Calculated properties

Q: What does r2SCAN give for a freestanding 0.73 nm thick membrane with (111) surface orientation, made of Mo (molybdenum) (Im-3m, #229) (8-atomic-layer slab, ordered N adsorption on the top side at a coverage of 5.8 × 10¹⁴ atoms/cm²)?
A: The relaxed interlayer spacing d_1,2 (layers numbered from the top) is 0.889 Å, the relaxed interlayer spacing d_2,3 (layers numbered from the top) is 0.732 Å and the relaxed interlayer spacing d_3,4 (layers numbered from the top) is 0.970 Å.

Task: estimate the transition-state theory on rev-vdW-DF2//r2SCAN+rVV10 result for the reaction Cl* + SiHCl3 → H* + SiCl4 on Cl/Si0.5Ge0.5(100)-(2×1) (two Cl per dimer, one on each atom) (1.22 nm² slab cell, gas phase at 10 Pa) (remark: this method missed its lab check on sticking probabilities; one random arrangement of the alloy).
Answer: log10 of the net turnover frequency in s⁻¹ at 150 °C, neglecting competing reactions -17.6, log10 of the net turnover frequency in s⁻¹ at 250 °C, neglecting competing reactions -14.3, log10 of the net turnover frequency in s⁻¹ at 350 °C, neglecting competing reactions -12.0 and log10 of the net turnover frequency in s⁻¹ at 450 °C, neglecting competing reactions -10.4

Task: estimate the HSE06 result for interstitial W in 4H-SiC (P63mc) (in its lowest form at each charge) (remark: not checked against measurements).
Answer: relaxation volume in charge state +1 with the Fermi level at the valence band maximum 15.0 Å³, relaxation volume in charge state +1 with the Fermi level at the conduction band minimum 15.4 Å³, strain derivative of the defect formation energy, dE_f/dε, for biaxial tension in the (001) plane, q = +1, EF at the VBM -537 meV/% and strain coefficient of the formation energy for uniaxial stress along [100], tension positive, charge state q = +1, EF = VBM -212 meV/%

Q: What does RPBE//rev-vdW-DF2 give for the reaction SiH4* → SiH3* + H* on Si-terminated CoSi2(111) precovered with 3.6 CO per nm² (simulation cell of 1.12 nm² in the surface plane) (remark: the clean surface's value is doubtful)?
A: The ΔETS relative to the clean surface (gas-phase reference for both) is 0.78 eV.

Task: estimate the r2SCAN+rVV10 on rescaled r2SCAN geometries result for He migration by the interstitial mechanism in Al3Sc (Pm-3m) (remark: not checked against measurements).
Answer: 3D migration energy barrier Em without zero-point correction 1.04 eV and activation energy for three-dimensional migration including r2SCAN zero-point energy 1.03 eV

Task: estimate the r2SCAN+rVV10 result for a Pca2_1 HfO2 (111) slab in vacuum (5 cation layers) (polar c axis, bare surfaces) (remark: not checked against measurements; includes the effect of the field from its faces' net charge).
Answer: surface excess energy per unit area relative to the parent crystal, averaged over both sides 1.763 J m⁻² and total energy relative to the bulk m-phase (P21/c) 539.1 meV per cation

Task: estimate the scalar-relativistic r2SCAN result for a pair of neutral H and Si atoms in vacuum (most stable electronic state found, E = 0 for the dissociated atoms) (remark: not checked against measurements).
Answer: pair interaction energy at an interatomic distance of 0.25 Å 233.5 eV, pair interaction energy at an interatomic distance of 0.3 Å 163.2 eV, pair interaction energy at an interatomic distance of 0.35 Å 120.2 eV, pair interaction energy at an interatomic distance of 0.4 Å 91.91 eV, pair interaction energy at an interatomic distance of 0.45 Å 71.78 eV and pair interaction energy at an interatomic distance of 0.5 Å 56.58 eV

Q: What does a collision-limit estimate on CCSD(T)//PBE0-D3(BJ) with Lindemann falloff give for the gas-phase reaction AlH2(hfac) → AlH2 + hfac (hfac: hexafluoroacetylacetonate) (remark: not checked against measurements)?
A: The log10(k_max / s⁻¹) at 300 °C in 100 Pa N2, with k_max an upper bound on the rate constant is -31.9.

Task: estimate the r2SCAN result for Ge on Si's site next to P on Si's site in β-Si3N4 (P63/m) (charge -1) (remark: such values missed their lab check).
Answer: nitrogen 1s initial-state core-level shift (CLS) in binding energy with respect to the pristine crystal, for the one atom with the highest value among 3 inequivalent types 3.6 Å from the center of the defect -0.24 eV, defect-induced change in the 2p binding energy of one silicon atom 3.8 Å from the center of the defect (initial-state model, relative to the perfect crystal) -0.31 eV, defect-induced change in the 1s binding energy of one nitrogen atom 4.4 Å from the center of the defect (initial-state model, relative to the perfect crystal) -0.75 eV, nitrogen 1s initial-state core-level shift (CLS) in binding energy with respect to the pristine crystal, for the one atom with the lower value among 2 inequivalent types 5.0 Å from the center of the defect -0.86 eV and initial-state chemical shift of the nitrogen 1s binding energy, referenced to the perfect lattice, for the atom with the higher value of 2 distinct kinds lying 5.0 Å from the centre of the defect -0.73 eV

Q: What does transition-state theory with Eckart tunneling on ωB97M-V//ωB97X-D3(BJ) give for the gas-phase oxidative addition of N2H4 to Ru(CO)3 to form Ru(NH2)2(CO)3 (remark: this method missed its lab check on rates; spin-contaminated; a lower saddle may exist; may be far slower at low pressure)?
A: The log10 P_rxn (per collision, T = 100 °C, high-pressure limit) is -6.3, the log10 P_rxn (per collision, T = 200 °C, high-pressure limit) is -6.2, the log10 P_rxn (per collision, T = 300 °C, high-pressure limit) is -6.1 and the log10 P_rxn (per collision, T = 400 °C, high-pressure limit) is -6.0.

Q: What does r2SCAN-D4/SMD//B3LYP-D4 with no outer waters and a literature proton hydration energy give for the aqueous half-reaction [MoO2(OH)2(H2O)] + e⁻ ⇌ [MoO(OH)4]⁻ (remark: the same calculation in ωB97M-V/SMD missed its lab check; the method's mean absolute error on like measurements is 0.26 V)?
A: The standard electrode potential vs SHE is -0.45 V.

Task: estimate the scalar-relativistic r2SCAN result for an isolated pair of neutral Mn and Sr atoms (lowest electronic state found, positive if the Sr end is positive).
Answer: dipole at 0.6 Å internuclear separation -3.32 D, dipole at 0.7 Å internuclear separation -4.08 D, dipole at 0.8 Å internuclear separation 1.56 D, dipole at 0.9 Å internuclear separation 0.36 D, dipole at 1 Å internuclear separation -0.11 D and dipole at 1.1 Å internuclear separation -0.36 D

Q: What does r2SCAN-D4/SMD//B3LYP-D4 give for the aqueous cleavage of the Si-O bond of Si(CH=CH2)(OH)2-OSiH3 (a cluster model of a low-k film or a silane's monolayer) by H3PO4 (3 further explicit waters, etchant at 1 mol/L, a second alternative to the lowest path found, associative path) (remark: this method missed its lab check)?
A: The activation free energy at 25 °C (largest rise from the reactants or any earlier minimum) is 80.6 kJ mol⁻¹.

Q: What does RPBE on r2SCAN geometries give for vacancy-mediated migration of Co in MoC (molybdenum monocarbide) (P-6m2, #187) (substituting for Mo, as a complex with a vacant Mo site) (remark: the same calculation in r2SCAN missed its lab check)?
A: The diffusion activation energy at constant vacancy concentration is 2.49 eV.

Task: estimate the optB88-vdW//rev-vdW-DF2 result for vtms adsorbed on Cu(111) (vtms: vinyltrimethylsilane, SiC5H12) (remark: the same calculation in rev-vdW-DF2 missed its lab check on binding energies).
Answer: free energy of adsorption with harmonic vibrational contributions at 200 °C and 10 Pa 0.64 eV, free energy of adsorption with harmonic vibrational contributions at 300 °C and 10 Pa 0.91 eV and free energy of adsorption with harmonic vibrational contributions at 400 °C and 10 Pa 1.17 eV

Task: estimate the PBEsol on r2SCAN+rVV10 geometries result for the rutile modification of TiO2 ((100) film at +0.5% biaxial strain, space group Pnnm, the ideal rutile cell's axes) (remark: this method missed its lab check).
Answer: optical dielectric constant along the a axis 7.40, optical dielectric constant along the b axis 7.49 and ε∞ along c 8.88

Q: What does LAK + Landauer transport give for the (22-41) twin grain boundary in WC-structured MoP (remark: the same calculation in r2SCAN missed its lab check on pure metals' clean boundaries)?
A: The RA is 3.86 fΩ m², the mean probability of electron backscattering at the interface is 69.8 % and the Landauer G/A is 0.1809 ×10¹⁵ S/m².

Q: What does transition-state theory with Eckart tunneling on r2SCAN-D4//ωB97X-D3(BJ) give for the gas-phase oxidative addition of CH3CH2I to RhCl(PF3) to form Rh(C2H5)ClI(PF3) (remark: the same calculation in ωB97M-V missed its lab check on rates; needs a change of spin, so may be far slower; overstated, as the saddle lies below the reactants; may be far slower at low pressure; backside and radical paths weren't searched)?
A: The common logarithm of the limiting high-pressure second-order rate constant in cm³/(molecule·s) at 100 °C via the singlet pathway is -9.6, the common logarithm of the limiting high-pressure second-order rate constant in cm³/(molecule·s) at 200 °C via the singlet pathway is -9.6, the common logarithm of the limiting high-pressure second-order rate constant in cm³/(molecule·s) at 300 °C via the singlet pathway is -9.6 and the common logarithm of the limiting high-pressure second-order rate constant in cm³/(molecule·s) at 400 °C via the singlet pathway is -9.9.

Task: estimate the r2SCAN-D4//ωB97X-D3(BJ) result for the gas-phase oxygen transfer MoCp2 + N2O → MoOCp2 + N2 (remark: the same calculation in ωB97M-V missed its lab check on transition metals' reaction enthalpies).
Answer: enthalpy of reaction at 298 K -328.4 kJ mol⁻¹

Task: estimate the PBE0-D3(BJ)//ωB97X-D3(BJ) result for the gas-phase dissociative electron attachment e⁻ + SnMeCl → SnCl + CH3⁻ (remark: not checked against measurements).
Answer: reaction threshold energy from thermochemistry at 0 K 2.39 eV

Q: What does r2SCAN give for molecular O2 trapped interstitially in an amorphous In/Ga/Zn oxide, In:Ga:Zn = 1:1:2 (charge -2, as a peroxide ion, with O bonded to Zn at 2.13 Å, In at 2.31 Å, and O bonded to Ga at 1.97 Å, Zn at 2.07 Å) (remark: a learned potential made the glass)?
A: The length of the O-O bond is 1.486 Å, the highest harmonic LVM wavenumber of the defect in a rigid host is 861 cm^-1 and the average partial charge of that oxygen from Bader analysis is -0.71 e.

Q: What does optB88-vdW//rev-vdW-DF2 give for Ru(10-15) with adsorbed CHCHCHCHC (remark: the same calculation in rev-vdW-DF2 missed its lab check)?
A: The formation energy referenced to gas-phase CH4 and H2 is 3.77 eV.

Q: What does HSE06 on r2SCAN geometries give for rhombohedral InGaZnO4 (R3m) with F substituting for 2.78% of the O (1.4×10²¹ dopants per cm³) (crystal with Ga and Zn in separate layers, periodic array of neutral dopants, site beside 1 Ga and 3 Zn, at the undoped r2SCAN lattice, site symmetry m, no spin-orbit coupling) (remark: this method missed its lab check; another form is close in energy, and other methods may prefer it)?
A: The c-axis optical effective mass of the undoped host at the same electron density in the rigid-band approximation is 0.534 m_0 and the conductivity effective mass perpendicular to c (pristine host, rigid-band model, same electron density) is 0.424 m_0.

Task: estimate the PBEsol on r2SCAN geometries result for Pt migration by the vacancy mechanism in TaSi2 (P6222) (on Ta's site, paired with a vacancy of Ta) (remark: the same calculation in r2SCAN missed its lab check; an upper bound).
Answer: diffusion activation energy at constant vacancy concentration 5.35 eV

Q: What does r2SCAN give for monoclinic HfO2 (P21/c) with compensating vacancies on 1.56% of the O sites and 6.25 cat.% Y successively filling adjacent cation planes perpendicular to the b axis of the polar phase (fully relaxed Hf30Y2O63 supercell) (remark: not checked against measurements)?
A: The computed E_gap (counting any defect levels) is 4.15 eV.

Task: estimate the rev-vdW-DF2 result for the elementary step SiHF* + * → SiF* + H* on C54-TiSi2(111) with Si termination (remark: the surface itself rearranges).
Answer: transition-state Si–H bond length for the bond being broken 1.85 Å, imaginary frequency of the transition state (magnitude, rigid slab) 117 cm^-1, net charge on the adsorbate at the saddle point (Bader partitioning) -0.41 e and ZPE difference between transition state and initial state -0.07 eV

Q: What does HSE06 ΔSCF on r2SCAN geometries give for a Ga atom (neighbours O at 1.85, 1.87, 1.87 and 1.88 Å; nearest metal In at 3.17 Å; 3.57 Å from the defect) at interstitial H (charge +1; as a hydroxyl; nearest metals Ga at 2.3 Å, Ga at 2.3 Å, Zn at 2.4 Å, Zn at 2.5 Å and In at 2.6 Å) in amorphous InGaZnO_x (In/Ga/Zn molar ratio 2/2/1) (remark: not checked against measurements; a learned potential made the glass; includes a lasting rearrangement of the glass; without the cell's charged background, about 0.2 eV higher per unit of positive charge)?
A: The XPS chemical shift ΔEb of the Ga 2p level relative to its mean in the defect-free film is 0.48 eV.

Q: What does ωB97X-D3(BJ) give for the gas-phase protolysis IrCp(CO)2 + HI → IrI(CO)2 + CpH?
A: The R_Ir–C (reacting bond in reactant 1) is 2.24 Å, the Mayer bond order of the reacting Ir-C bond in the first reactant is 1.81, the Hirshfeld charge of Ir in the first reactant is 0.04 e, the length of the hydrogen–iodine bond that reacts in the second reactant is 1.61 Å and the Mayer bond order of the second reactant's reacting hydrogen–iodine bond is 0.99.

Task: estimate the LAK with a full core hole on r2SCAN geometries result for an O atom (neighbours Zn at 2.04 Å (which has 4 O), In at 2.18 Å (5 O), In at 2.20 Å (5 O), In at 2.25 Å (6 O)) in amorphous InGaZnO_x (In/Ga/Zn molar ratio 2/1/1) (pristine, quenched model 3, 1 eV broadening, energies calibrated against the measured ZnO peak) (remark: such values missed their lab check; a learned potential made the glass).
Answer: leading-edge position of the O K-edge XAS at σ_abs = 0.25 Mb 531.55 eV, intensity-weighted mean energy of the O K-edge absorption (528–548 eV) 538.12 eV, photon energy of the 1st of 3 absorption maxima at the oxygen K edge 533.9 eV, O K-edge NEXAFS peak energy (2nd peak out of 3) 537.2 eV and E_peak (O K-edge absorption, peak 3 of 3) 545.6 eV

Q: What does r2SCAN+rVV10 give for perovskite SrHfO3 with 1 Sc for Hf and 1 F for O in 8 formula units (lowest arrangement found, stress-free, space group P1, pseudocubic axes a ≤ b ≤ c) (remark: this method missed its lab check)?
A: The soft-mode frequency along the a axis is 241 cm^-1, the soft TO mode frequency for E ∥ b is 134 cm^-1, the frequency of the soft mode polarized along c is 226 cm^-1, the relative weight of the soft mode in the phonon part of the permittivity (E ∥ a) is 0.18, the soft-mode fraction of the ionic dielectric tensor component ε_ion,bb is 0.16 and the Δε_soft/ε_ion along c is 0.12.

Task: estimate the r2SCAN-D4//PBE0-D3(BJ) result for the gas-phase reaction SbH2(NMe2) → SbH + HNMe2 (remark: not checked against measurements).
Answer: reaction enthalpy at 298 K 70.9 kJ mol⁻¹

Task: estimate the r2SCAN+rVV10 result for a C atom (in C4MoO4; bonded to O and Mo, and to Rh of the surface) of reacted Mo(CO)6 (split into C4MoO4 (on Rh) and 2 × CO (on Rh)) on clean Rh(111) (adsorbed at an areal density of 1.01/nm²) (remark: other products may be lower).
Answer: C–O bond length 1.17 Å, C–Mo bond length 1.99 Å, adsorbate–surface C–Rh bond length 2.31 Å and Δz above the uppermost heavy atom of the adsorbate-free surface 2.3 Å